Calculated properties

Compound, Symmetry, Case, Theory, Remark, Result
the reaction BF* + H* → HF* + B* on Ir(100), -, -, RPBE//rev-vdW-DF2, not checked against measurements, reaction energy (each species adsorbed separately) 1.49 eV
amorphous indium gallium oxide with an atomic In:Ga ratio of 1:2, -, "O atom (bonded to 1 In and 2 Ga; 2.97 Å from the defect) at interstitial H (charge -1; as a hydroxyl; nearest metals Ga at 2.4 Å, Ga at 2.5 Å, Ga at 2.8 Å, In at 2.9 Å and In at 3.2 Å)", r2SCAN meta-GGA, "such values missed their lab check; a learned potential made the glass; metals trap two of the electrons, and in HSE06 such forms are almost never as stable as charge +1; includes a lasting rearrangement of the glass", quadrupole coupling C_Q of ¹⁷O 4.62 MHz; field-gradient asymmetry η 0.19
the aqueous cleavage of the Si-O bond of SiH(CH3)2-OSiH3 (a cluster model of a silylated oxide or low-k film) by HF with H3O⁺, -, "3 further explicit waters, etchant at 1 mol/L, its parts already together, direct path with no adduct", PBE0-D3(BJ)/SMD//B3LYP-D4, this method missed its lab check; the change with temperature is unreliable, "log10 of the Eyring rate per bond in s⁻¹ (80 °C, 1 mol/L of preassociated etchant) 0.5"
an extra La atom in amorphous Ti35Al15N50, -, "relaxed from the largest voids, mean over sites", PBEsol on r2SCAN geometries, "the same calculation in r2SCAN missed its lab check; a learned potential made the glass; an estimate, as the glass settled further at some sites; single hops understate the barrier to diffusion", solution energy at the easiest hop's saddle (against bulk La) 1.33 eV
monoclinic HfO2, P21/c, "Nb on Hf's site next to Sr on Hf's site, in its lowest form at each charge", DD-r2SCAN, the supercell may bias an open shell's anisotropy; not checked against measurements, "lowest principal value of the elastic dipole (positive if it expands the crystal) (charge -2, Fermi level at the valence band top) 10.6 eV; middle principal value of the elastic dipole (positive if it expands the crystal) (charge -2, Fermi level at the valence band top) 16.0 eV; highest principal value of the elastic dipole (positive if it expands the crystal) (charge -2, Fermi level at the valence band top) 25.0 eV"
sapphire (aluminum(III) oxide), -, "pair made of La substituting for Al and the H interstitial (La(Al)–H(i)), in its lowest form at each charge", HSE06 hybrid DFT, not checked against measurements, "change in formation energy at a hydrostatic volume change of -1.5% (charge +1, Fermi level at the valence band top) 509 meV; change in formation energy at a hydrostatic volume change of +1.5% (charge +1, Fermi level at the valence band top) -498 meV; change in formation energy at -2% biaxial strain in the (001) plane (charge +1, Fermi level at the valence band top) 1394 meV; change in formation energy at +2% biaxial strain in the (001) plane (charge +1, Fermi level at the valence band top) -1105 meV; change in formation energy at -1% strain under uniaxial stress along [100] in the most favourable orientation (charge +1, Fermi level at the valence band top) 216 meV; change in formation energy at +1% strain under uniaxial stress along [100] in the most favourable orientation (charge +1, Fermi level at the valence band top) -216 meV"
"Sr,Ta:Hf0.5Zr0.5O2, orthorhombic Pbcn, 6.25% Sr + 12.5% Ta on cation sites", -, "stress-free, one quasi-random Hf13Zr13Ta4Sr2O64 cell", r2SCAN+rVV10, -, mean Bader charge of Ta 3.04 e; mean Bader charge of Hf 2.73 e; mean Bader charge of Zr 2.69 e; mean Bader charge of Sr 1.61 e; mean Bader charge of O -1.34 e
Ge (Fd-3m) with Be on 0.781% of the Ge sites (3.4×10²⁰ cm⁻³), -, "periodic array of neutral dopants, at the undoped r2SCAN lattice, no spin-orbit coupling, conduction band edge taken at L", TASK on r2SCAN geometries, not checked against measurements, Fermi level below the valence band edge 0.345 eV; Fermi level below the conduction band edge 1.086 eV
BH3* → BH2* + H* on Mo(321) precovered with 7.2 Cl/nm², -, 1.11 nm² cell, harmonic transition-state theory on optB88-vdW//rev-vdW-DF2, "the same calculation in rev-vdW-DF2 missed its lab check on clean surfaces' barriers; the layer rearranges into a higher form than its reference, and a lower one may exist", "log10 of the backward rate constant in s⁻¹ (300 °C, per site at unit coverages) 8.9"
fcc Cu Σ5(310)[001] STGB (Mo on a host site at the boundary), -, "one Mo atom per 0.20 nm² of boundary, pulled along its normal at 0 K with the lateral lattice held, 40-site bicrystal 3.6 Å across at its narrowest with boundaries 12 Å apart, strain counted from the clean bicrystal's length", r2SCAN meta-GGA, -, "distance between the Cu-Cu neighbours that the load stretches most (at the highest stress) 2.93 Å; radius of the largest void, to the nearest nucleus (at the highest stress) 2.2 Å; largest lateral slip between neighbouring atoms (at the highest stress) 0.1 Å"
wurtzite ZnS doped with 8.33% Cd on the cation sites, -, "stress-free, one quasi-random Zn44Cd4S48 cell, uniform polarization reversal through the layered hexagonal structure", HSE06 on r2SCAN+rVV10 geometries, -, theoretical band gap (at the transition state) 2.57 eV
amorphous indium gallium oxide with an atomic In:Ga ratio of 1:5, -, "O atom (bonded to 3 Ga at 1.88 to 1.95 Å), defect-free, quenched sample 4", HSE06 on r2SCAN geometries, such values missed their lab check; a learned potential made the glass, quadrupole coupling C_Q of ¹⁷O 3.24 MHz
GaN(10-10) with each surface Ga terminated by one F and each surface N by one H, -, "etch step *Ga + *NH + HF(g) + NH3(g) → *Ga-F + *NH-H + NH3(g) (HF splitting its H-F bond over Ga and NH, with NH3 as the proton's relay), 0.99 nm² cell", HSE06-D3(BJ)//r2SCAN+rVV10, the product has a lower form, "theoretical gap of the thin slab with its surface states (after the step, with any gaseous product gone) 3.86 eV; highest occupied level of the slab (after the step, with any gaseous product gone, relative to vacuum) -8.99 eV; lowest unoccupied level of the slab (after the step, with any gaseous product gone, relative to vacuum) -5.13 eV"
gaseous IrHF2, -, name: difluorohydridoiridium, G0W0@ωB97X-D3(BJ)//ωB97X-D3(BJ), not checked against measurements, "binding energy of occupied level 13 (counted from the highest, with levels of like energy grouped) 17.8 eV; binding energy of occupied level 14 (counted from the highest, with levels of like energy grouped) 18.2 eV; binding energy of occupied level 15 (counted from the highest, with levels of like energy grouped) 36.3 eV; binding energy of occupied level 16 (counted from the highest, with levels of like energy grouped) 37.1 eV"
reaction Rh(acac)(cod)* → Rh(cod)* + acac* on Rh(111) precovered with 7.6 O per nm², -, "1.57 nm² cell, acac: acetylacetonate, cod: 1,5-cyclooctadiene", rev-vdW-DF2, "this method missed its lab check on clean surfaces' barriers; the layer rearranges into a higher form than its reference, and a lower one may exist; the layer has a lower arrangement that the search missed; the search may have missed a lower arrangement of the layer", activation barrier from the adsorbed reactant 0.98 eV
clean GaAs(110) surface under +1.5% in-plane strain, -, "reaction PH3(g) → PH2* + H* (dissociative adsorption; PH2 goes to the Ga atom and H to the As atom) at two bonded surface atoms (bare Ga and bare As), 1.39 nm² cell", rev-vdW-DF2//r2SCAN+rVV10, not checked against measurements, adsorption energy before reaction (negative if bound) -0.66 eV; reaction energy (from the separated reactants to the product) -0.44 eV
oxygen vacancy near the interface of nitridation-treated SiO2 on the polar surfaces of 4H-SiC, -, "0.4 Å into the amorphous SiO2 from interface 1, the Si face, (0001), of 4H-SiC against nitrided SiO2, total charge 0, reaction: Si-Si + NH3 → Si-NH2 + H-Si", HSE06 hybrid DFT, "one path at one site in one model; an end point may not be fully relaxed; may include a change elsewhere in the stack; more than one step, with one saddle converged; the path dips below its start; not checked against measurements", forward barrier 0.63 eV
gas-phase ligand exchange Mo((CH3)3CN)2(N(CH3)2)2 + AlH3 → MoH((CH3)3CN)2(N(CH3)2) + AlH2(N(CH3)2), -, -, r2SCAN-D4//ωB97X-D3(BJ), not checked against measurements, reaction enthalpy at 298 K -40.8 kJ/mol
disilicon dinitride oxide (Si2N2O), Cmc21, "pair made of Al substituting for Si and N on the O site (AlSi–NO), charge 0, spin 1, about C1 symmetry, nucleus: N with 1 Si at 1.75 Å and 1 Al at 1.88 Å, part of the defect and with the most spin", HSE06 hybrid DFT, -, isotropic ¹⁴N hyperfine coupling a 19.6 MHz; axial ¹⁴N hyperfine coupling b (A∥ = a + 2b) -20.6 MHz; quadrupole coupling eQVzz/h of ¹⁴N -5.15 MHz; field-gradient asymmetry η 0.06; net spin on the atom (in its Voronoi cell) 1.672 electrons; net s spin on the atom (in its PAW sphere) 0.035 electrons
Ta(110) with 0.8 F per nm² on its terrace, -, "etch step *Ta + *F → TaF(g) (the Ta is an adatom, and takes F from the terrace), 1.23 nm² cell", r2SCAN+rVV10, not checked against measurements; a higher saddle may lie on the way; its electronic state is in doubt, "overall barrier (largest rise from any state to a later one, desorption included) 6.46 eV"
first transition state in the aqueous cleavage of the Si-Si bond of Si(OH)3-SiH2BH3⁻ (a cluster model of boron-doped silicon) by water, -, "3 further explicit waters, in pure water, associative path; at this point: Si-O forms and 2 H transfers", ωB97M-V/SMD//B3LYP-D4, -, Si-Si Wiberg bond order (bond to the leaving group) 0.87; intrinsic atomic orbital charge on the central Si 1.50 e; intrinsic atomic orbital charge on the leaving Si 0.20 e; Si-O Wiberg bond order (forming bond) 0.45
the first intermediate in the aqueous cleavage of the Si-N bond of Si(NH2)2(OH)-NHSiH3 (a cluster model of silicon nitride) by F⁻, -, "4 further explicit waters, etchant at 1 mol/L, associative path; at this point: adduct", B3LYP-D4/C-PCM, -, Si-N distance (bond to the leaving group) 1.751 Å; Si-F distance (new bond) 1.818 Å; angle between the new bond and the bond to the leaving group 87 degrees
wurtzite beryllium monoxide, -, "vacant O site (VO), net spin 1 μB at charge -3 and 0 μB at charge -4, in a metastable form at charge -3", DD-r2SCAN, one charge is never the lowest (negative U); the same atoms are lower as another defect; an unsure charge correction, mass-weighted displacement ΔQ between the charge states (-3/-4) 2.58 amu^½ Å; largest displacement of an atom between the charge states (-3/-4) 0.72 Å
amorphous In-Ga-Zn oxide (In:Ga:Zn = 1:3:2), -, "Zn atom (bonded to 5 O; 2.88 Å from the defect) at interstitial H (charge +1; as a hydroxyl; nearest metals Zn at 2.3 Å, In at 2.6 Å, Ga at 2.8 Å, Zn at 2.9 Å and Ga at 2.9 Å)", LAK on r2SCAN geometries, such values missed their lab check; a learned potential made the glass; includes a lasting rearrangement of the glass, quadrupole coupling C_Q of ⁶⁷Zn -27.1 MHz
the reaction Al(CH3CH(CH2)CH3)3* → Al(CH3CH(CH2)CH3)2* + CH3CH(CH2)CH3* on Al-terminated RuAl(100) precovered with 2.5 (Cp) per nm², -, 1.61 nm² cell, harmonic transition-state theory on optB88-vdW//rev-vdW-DF2, "the same calculation in rev-vdW-DF2 missed its lab check on clean surfaces' barriers; may be too fast, as any rise to the separated fragments isn't counted", "log10 of the forward rate constant in s⁻¹ (200 °C) 3.6; log10 of the forward rate constant in s⁻¹ (300 °C) 5.0; log10 of the forward rate constant in s⁻¹ (400 °C) 6.0; log10 of the reaction probability per collision from the gas (300 °C, if the layer doesn't block it) -4.1"
amorphous Ga2O3 (a-Ga2O3), -, "O atom (bonded to 4 Ga; 3.84 Å from the defect) at an O vacancy (charge +2; the missing O was bonded to 3 Ga; nearest metals Ga at 1.6 Å, Ga at 2.1 Å, Ga at 2.2 Å, Ga at 3.1 Å and Ga at 3.3 Å)", r2SCAN meta-GGA, "not checked against measurements; a learned potential made the glass; includes a lasting rearrangement of the glass; without the cell's charged background, about 0.2 eV higher per unit of positive charge; with the core hole its sign may differ", initial-state O 1s binding-energy shift (relative to its element's mean in the defect-free film) 0.16 eV; initial-state O 1s binding-energy shift (relative to the same atom without the defect) -0.05 eV
Al(CH3)3Cl(a) → Al(CH3)3(a) + Cl(a) on the Al-terminated (100) face of NiAl, -, -, RPBE//rev-vdW-DF2, a bond is so stretched that an adsorbate may be little more than its pieces, activation barrier from the adsorbed reactant 0.00 eV
amorphous indium gallium oxide with an atomic In:Ga ratio of 1:1, -, "In atom (neighbours O at 2.08, 2.08, 2.13, 2.19 and 2.23 Å; nearest metal Ga at 3.00 Å; 2.73 Å from the defect) at interstitial H (charge +1; as a hydroxyl; nearest metals Ga at 2.3 Å, Ga at 2.5 Å, In at 2.7 Å, In at 2.8 Å and Ga at 3.3 Å)", r2SCAN meta-GGA, "not checked against measurements; a learned potential made the glass; includes a lasting rearrangement of the glass; without the cell's charged background, about 0.2 eV higher per unit of positive charge; with the core hole its sign may differ", initial-state In 1s binding-energy shift (relative to its element's mean in the defect-free film) 0.50 eV; initial-state In 1s binding-energy shift (relative to the same atom without the defect) 0.28 eV
A-type lanthanum sesquioxide, -, "Ge substituting for La (GeLa), charge 0, spin 1/2, about C3v symmetry, nucleus: La with 7 O at 2.39 to 2.74 Å, 5.78 Å from the atom with the most spin, mean of 3 alike", DD-PBE0 on HSE06 geometries, this charge is never the stable one, net spin on the atom (in its Voronoi cell) 0.001 electrons
(100)-oriented Si0.5Ge0.5 with a 2×1 surface whose dimer atoms each carry one H, -, "etch step H2O2(g) → H2O (near the surface, with no covalent bond to it) + O (on the site's neighbour Si and a further Si), with the surface's Si-Si parted (the first reaction of H2O2 near the Ge-Si back bond of (*Ge)(*Si)(*SiH)GeH), near the site: one Si that starts bonded to Si at 2.34, Si at 2.36, Si at 2.39 and Ge at 2.40 Å, 1.22 nm² cell", HSE06-D3(BJ)//r2SCAN+rVV10 with a ωB97M-V cluster correction, not checked against measurements; one random arrangement of the alloy, adsorption energy before reaction (negative if bound) -0.27 eV; reaction energy (from the separated reactants to the product) -5.05 eV
Se-site In in free-standing 1T-PtSe2 single layer, -, -, rev-vdW-DF2, an unsure charge correction; such values missed their lab check, transition level above valence band (-1/-2) 2.10 eV; transition level below conduction band (-1/-2) -0.79 eV; transition level relative to the vacuum level (-1/-2) -3.76 eV
reaction Ru(CH3)Cp(CO)2* → RuCp(CO)2* + CH3* on Ru(0001) precovered with 10.1 H per nm², -, 1.59 nm² cell, harmonic transition-state theory on RPBE//rev-vdW-DF2, "the search may have missed a lower arrangement of the layer; may be too fast, as any rise to the separated fragments isn't counted", "log10 of the forward rate constant in s⁻¹ (200 °C) 8.4; log10 of the forward rate constant in s⁻¹ (300 °C) 9.2; log10 of the forward rate constant in s⁻¹ (400 °C) 9.8; log10 of the reaction probability per collision from the gas (300 °C, if the layer doesn't block it) -10.2"